DFT results

When In3IrSc3Sn2 (space group P-62m) is calculated with r²SCAN, the reflection dip wavelength λ_dip is 570 nm and the R at the reflectance dip is 45 %. We ran r²SCAN on AlScTiZr (space group P4/nmm) and found that its reflection dip wavelength λ_dip is 740 nm and its R at the reflectance dip is 57 %. When Pd2Se3 (space group R-3c) is calculated with r²SCAN, the reflection dip wavelength λ_dip is 690 nm and the R at the reflectance dip is 54 %. When Ga4Pt4Y3 (space group Immm) is calculated with r²SCAN, the reflection dip wavelength λ_dip is 510 nm and the R at the reflectance dip is 44 %.